DFT results

We ran r²SCAN+rVV10 shifted to the HSE06 gap on K3GdI6 [C2] and found that its lowest photon energy with direct absorption coefficient α_dir ≥ 1 μm⁻¹ is 4.44 eV, its calculated excess of the optical onset over the energy gap is 0.19 eV, its lowest photon energy with direct absorption coefficient α_dir ≥ 10 μm⁻¹ is 5.45 eV, its 589 nm absorption coefficient due to k-conserving transitions is 0.00 per μm and its limiting efficiency of a 0.5-micrometre-thick solar cell based on the direct absorption spectrum is 0.0 %.